hydroxylated (-111) surface of monoclinic HfO2, bearing 2.3 terminal and 2.3 bridging OH groups per square nanometre, reaction O-SiH2(NHtBu)* + H2O → O-SiH2(OH)* + tBuNH2 (co-reactant's ligand exchange; following O-H* + SiH2(NHtBu)2 → O-SiH2(NHtBu)* + tBuNH2; the grafted Si is bonded to two O of the surface), A = 1.31 nm² per surface cell by r2SCAN+rVV10 => d(H–N) at the TS (bond formed) 1.84 angstrom, d(Si–O) at the TS (bond formed) 1.95 angstrom, transition-state interatomic distance of the O–H bond broken in the reaction 0.99 angstrom, transition-state interatomic distance of the Hf–N bond broken in the reaction 2.22 angstrom, transition-state interatomic distance of the Si–N bond broken in the reaction 2.65 angstrom, lower bound on ν‡ (imaginary mode, absolute value) 193 1/cm
low quartz (O2Si), P–B complex (PSi–BSi), spin state with total moment 1 μB for defect charge -1 and 0 μB for defect charge -2, metastable form of the defect at charge -1 by r2SCAN meta-GGA (remark: one charge is never the lowest (negative U); the pair isn't bound at some charges; one vibration describes it poorly; such values missed their lab check) => S (q = -1, from the q = -2 geometry) 64, effective phonon energy ħΩ in charge state -1, along the -1/-2 configuration coordinate 39 meV, S (q = -2, from the q = -1 geometry) 47, effective phonon energy ħΩ in charge state -2, along the -1/-2 configuration coordinate 51 meV, emission FWHM at 0 K for hole capture in charge state -2 0.51 eV
bare Ir(111), band of the twist of NH2 bonded to two Ir (the higher in wavenumber of 2 such; one mode per cell) at the reacting site after the step N2H4 → NH2* + NH2* (N2H4 dissociates at its N-N bond), 1.0 nm² cell by rev-vdW-DF2 (remark: such values missed their lab check in r2SCAN+rVV10; the product may have lower forms) => harmonic vibrational frequency 793 1/cm
theta-Al2O3 (C2/m), Hf on Al's site next to Si on Al's site, charge +1, spin 1/2, on the Al site with 4 O at a mean 1.77 Å and the Al site with 6 O at a mean 1.93 Å, about Cs symmetry, nucleus: Al with 6 O at 1.81 to 2.00 Å, 3.05 Å from the atom with the most spin, mean of 2 alike by HSE06 hybrid DFT (remark: this charge is never the stable one; the isotropic part lacks core polarization) => isotropic component of the aluminum-27 hyperfine interaction 64.4 MHz, ²⁷Al dipolar hyperfine coupling b (A_∥ = a_iso + 2b) 1.73 MHz